Calculated properties

gaseous AsCl2(OtBu)⁻, doublet, anion of: (tert-butoxy)dichloroarsine by ωB97X-D3(BJ) → ZPE 3.484 eV
lone indium adatom on monolayer MoS2 by r²SCAN+rVV10 (remark: this method missed its lab check on barriers; the saddle is unconfirmed; may depend on the cell and k-mesh) → lowest hopping diffusion barrier 0.110 eV
ZnTe in F-43m, Ge on Te's site by DD-RSH-CAM → zero-phonon transition energy for electron capture by the q = -1 defect 1.32 eV, E_rel (e⁻ capture at q = -1) 0.35 eV, average phonon energy for electron capture in charge state -1 23 meV, Huang–Rhys factor S (lower bound, electron capture, q = -1) 15.5, classical activation energy for non-radiative electron capture by a centre of charge -1 0.67 eV, PL peak position for radiative electron capture by the -1 charge state 0.97 eV
aqueous cleavage of the Si-Si bond of Si(SiH3)(PH2)(OH)-SiH3 (a cluster model of silicon with phosphorus) by F⁻, extra explicit waters: 3, etchant: 1 M, mechanism: associative by r²SCAN-D4/SMD//B3LYP-D4 (remark: this method missed its lab check) → Δ‡G at 25 °C (greatest increase from the reactants or any preceding local minimum) 69.9 kJ/mol, log10 of the Eyring rate constant per bond (s⁻¹) at 25 °C and 1 M etchant 0.5
one H2 molecule on free-standing monolayer h-BN with a four-atom hole (one N and its three neighbours) whose 6 rim atoms are replaced by O by transition-state theory on HSE06-D3(BJ) on r²SCAN+rVV10 geometries (remark: not checked against measurements; rough, by a factor of ten or more; no tunnelling) → log10 k (through-sheet barrier-crossing rate k in s⁻¹ per opening, from gas at 1 bar, 25 °C) 2.0, log10 k (through-sheet barrier-crossing rate k in s⁻¹ per opening, from gas at 1 bar, 400 °C) 5.2
amorphous mixed oxide of indium, gallium and zinc in the atomic proportions 4:2:3, In atom (bonded to 5 O; 2.97 Å from the defect) at an O vacancy holding two H (charge +2; as one H on metal and a hydroxyl; the missing O was bonded to 3 In; nearest metals In at 2.0 Å, In at 2.2 Å, In at 2.2 Å, Ga at 3.0 Å and Zn at 3.1 Å) by r2SCAN (remark: such values missed their lab check, which had only other elements; a learned potential made the glass) → ¹¹⁵In C_Q 203 MHz, asymmetry parameter η of the electric field gradient tensor 0.64
the gas-phase dissociative electron attachment e⁻ + NiPr → iPr⁻ + N, parent molecule: isopropylnitrene by CCSD(T)//ωB97X-D3(BJ) (remark: not checked against measurements) → thermochemical onset at 0 K 3.21 eV
the gas-phase dissociative electron attachment e⁻ + BF3(NH3) → BF3⁻ + NH3 by PBE0-D3(BJ)//ωB97X-D3(BJ) (remark: not checked against measurements) → thermochemical onset at 0 K 1.32 eV
unsupported 8-cation-layer (011) slab cleaved from ferroelectric o-ZrO2 (Pca21), c as polar axis, N and F replacing O on the (+) and (−) surfaces respectively, 1 each per 38 Å² cell by r²SCAN+rVV10 (remark: not checked against measurements) → effective coordination number (ECN) in cation layer 7, counting from the positively polarised face 6.8, effective coordination number (ECN) in cation layer 8, counting from the positively polarised face 5.2
the reaction SiF3N(CH3)2* → N(CH3)2* + SiF3* on Si-terminated C54-TiSi2(111) by r²SCAN+rVV10//rev-vdW-DF2 (remark: not checked against measurements) → reaction energy for separately adsorbed reactants and products -0.26 eV
polar orthorhombic (Pca21) ZrO2 with Sr on 3.12% of the cation sites and compensating vacancies on 1.56% of the O sites, clamped to the polar phase's (111) plane at +2% biaxial strain, in its own lowest orientation, one quasi-random Zr31SrO63 cell by PBEsol (remark: not checked against measurements) → smallest pseudocubic lattice constant 5.097 angstrom, intermediate pseudocubic lattice parameter 5.125 angstrom, longest pseudocubic lattice constant 5.310 angstrom
ZnSe in F-43m, H interstitial at the (111) CTB, twinned by rotation, not reflection, net charge +1 by r2SCAN (remark: not checked against measurements) → minimum segregation energy over sites in the planar fault, for the side of the polar fault on which the defect has the lower energy, negative if bound to the fault -0.015 eV, dopant segregation energy at the most favorable site near the fault, taken from the side of the polar fault with the lower dopant energy, negative values meaning segregation is favored -0.033 eV